Calculated properties

reaction Rh(acac)3* → Rh(acac)2* + acac* on Al/Rh-terminated RhAl(110), acac: acetylacetonate / RPBE//rev-vdW-DF2 (remark: DFT didn't follow the whole path; the reactant is unbound in this method, so this means little) / activation barrier from the adsorbed reactant 0.95 eV
gas-phase reaction BMe2(OiPr) → BMe2(OH) + propene / transition-state theory on PBE0-D3(BJ) (remark: not checked against measurements) / log10 of the high-pressure rate constant in s⁻¹ (200 °C) -13.7 / log10 of the high-pressure rate constant in s⁻¹ (300 °C) -8.8 / log10 of the high-pressure rate constant in s⁻¹ (400 °C) -5.4
amorphous SiO2 with 4.1 OH per nm², carrying the product of O-H* + Mo(C6H6)2 → O-Mo(C6H6)(C6H6·H)*, reaction Mo(C6H6)(C6H6·H)* + H2 → Mo(C6H6·H)(H2)* + C6H6 (with further changes of bonds, with the co-reactant's H-H bond parted), 1.45 nm² slab cell, gas phase at 10 Pa / transition-state theory on HSE06-D3(BJ)//r²SCAN+rVV10 (remark: not checked against measurements; a lower path may exist; from a constrained structure, not a true saddle; one patch of a glass that a learned potential made; the precursor's own reaction is doubtful; the slab has a lower form; with estimated vibrations) / log10 of the rate constant of the reaction from the adsorbed state in s⁻¹ (250 °C) 0.1
benzotriazole adsorbed on β-Si3N4(0001) with 6.0 NH2 and 6.0 NH per nm², associative (non-dissociative) adsorption at 0.67 nm⁻² / RPBE-D3//r²SCAN+rVV10 (remark: not checked against measurements) / adsorption energy (negative if bound) -0.80 eV
amorphous In-Ga-Zn oxide (In:Ga:Zn = 4:1:1), O atom (bonded to 3 In and 1 Ga; 2.68 Å from the defect) at an O vacancy holding one H (charge +1; as H on metal; the missing O was bonded to 4 In; nearest metals In at 2.0 Å, In at 2.1 Å, In at 2.2 Å, In at 2.8 Å and In at 3.7 Å) / HSE06 on r²SCAN geometries (remark: such values missed their lab check; a learned potential made the glass) / quadrupole coupling C_Q of ¹⁷O 2.19 MHz
MgO in Fm-3m, (211) surface, 15.4 Å slab, with a stepped cut in a cell of 5.93 × 7.27 Å / r2SCAN (remark: may be a surface state) / depth of the highest filled level below the vacuum level 4.48 eV
anatase TiO2 with 1 Hf for Ti in 16 formula units, stress-free, space group P-4m2 / PBEsol (remark: not checked against measurements) / lowest zone-center optical phonon (48-atom cell, no LO-TO splitting) 61 cm-1 / highest zone-center optical phonon (48-atom cell, no LO-TO splitting) 850 cm-1
monolayer BN on a polar monolayer of CuInP2Se6, √7×√7 on 1×1 cells, rotated by 19°, the polar layer strained to fit, the polar layer's dipole towards BN, which lies on its side with the Cu / optB86b-vdW (remark: not checked against measurements) / valence band offset (BN's edge minus the polar layer's) -0.388 eV / valence band edge of BN relative to the vacuum below the polar layer -6.470 eV
wurtzite GaN, K interstitial defect (Kᵢ) / r2SCAN / Bader charge of the K atom (defect charge +1) 0.64 e
GaAs in F4̄3m, Tl_Ga at the ISF on the (111) plane, net charge 0 e / r²SCAN (VASP) (remark: not checked against measurements; no larger than its uncertainty) / change in the fault energy per 1% of sites (of the Ga sites, estimated for a dilute random solution) -0.2 mJ/m²
Nb in Im3̄m, freestanding [111]-oriented nanowire, 0.49 nm in diameter,, 3-atom repeat unit, axial transport at 300 K / PBEsol on rescaled r²SCAN geometries (remark: not checked against measurements; functionals differ widely on its moments) / ballistic conductance 4.48 G₀ / ballistic conductance per cross-sectional area 1.86 ×10¹⁵ S/m² / ratio to the bulk's ballistic conductance per area 0.968 / ratio to the bulk's conductivity (at the same constant relaxation time) 0.774
Cu at the (10-11)[1-210] symmetric tilt grain boundary in hcp Ru, substituting for Ru, 2.53 solute atoms per nm² / LAK + Landauer transport (remark: the same calculation in r2SCAN missed its lab check on pure metals' clean boundaries; may not be converged) / specific resistance added to the clean boundary's 0.193 fΩ m² / specific resistance 0.481 fΩ m² / mean electron reflection probability 43.9 % / Landauer conductance per area 0.9136 ×10¹⁵ S/m²